According to PBEsol, Ga3Al4P6As (R3m) has a hole mass (harmonic mean over directions) of 0.270 m_e.

At the PBEsol level, Tl2HfCl4Br2 (C2/m) shows a volume of 28.7 Å³/atom.

At the r2SCAN+SOC level, Rh5Al3 (Cmmm) shows a theoretical band gap of 0.00 eV.

At the PBEsol level, MoRu6Co (Cmm2) (uniaxially strained by -1.6% along [010]) shows a volume of 13.1 Å³/atom.

According to GW (G₀W₀@r2SCAN), Zn3S2Se (P63mc) (2 GPa) has a theoretical band gap of 3.12 eV.

According to HSE06, CrPt5 (Pm) (+1.2% uniaxial strain along [010]) has a density of states within about 0.4 eV of the Fermi level of 0.602 states/eV per atom, a largest spin moment on one atom of 3.473 μB, an energy relative to the unstrained cell of 2.465 meV/atom and a uniaxial stress, positive in tension of 4.245 GPa.

According to mBEEF, Ti2W2Co2NiPt (Cmmm) has a theoretical band gap of 0.00 eV.

According to SOGGA, Pt8Li (I4/mmm) has a density of states within about 0.2 eV of the Fermi level of 0.994 states/eV per atom.

At the r2SCAN+rVV10 level, KPb2F5 (I4/mmm) shows a formation energy of -2.69 eV/atom.

According to r²SCAN, Be2Mg5ZnS8 (C2) has a volume of 19.9 Å³/atom.

At the PBEsol level, Ge2Hg2STe3 (P4/mmm) (constrained to the Ge2Sn2STe3 lattice) shows a density of states within about 0.2 eV of the Fermi level of 0.297 states/eV per atom.

According to r²SCAN, Li2HgSiSe3Te (Cm) has a hole mass (harmonic mean over directions) of 0.889 m_e.

According to optB88-vdW, ZrSeTe (P3m1) (-2.4% isotropic strain within the (0001) plane) has a density of states within about 0.2 eV of the Fermi level of 0.260 states/eV per atom.

At the PET-OMat-S (machine-learned potential) level, AgAuNiBi (P3m1) (remark: without LO-TO splitting) shows a highest zone-center phonon frequency of 205 cm-1.

According to EAM (force field), CoPtPdNi5 (P4/mmm) has a shear modulus (Hill average) of 59.09 GPa, a Young's modulus (Hill average) of 159.7 GPa, an elastic constant C11 of 236.9 GPa, an elastic constant C12 of 153.0 GPa, an elastic constant C13 of 159.9 GPa and an elastic constant C33 of 197.9 GPa.

At the rMS-RPBEl level, K2Cu (P6/mmm) shows a density of states within about 0.2 eV of the Fermi level of 0.426 states/eV per atom and a mean Fermi velocity of 6.278 10⁵ m/s.